Computed values

HfZrCuP (P21/m) by MACE-MPA-0 (machine-learned potential) → cell volume per atom 17 Å^3/atom
PbSi<sub>3</sub> (#160), at the lattice parameters of SnSi<sub>3</sub> by LDA → density of states within about 0.2 eV of the Fermi energy 0.070 states/eV per atom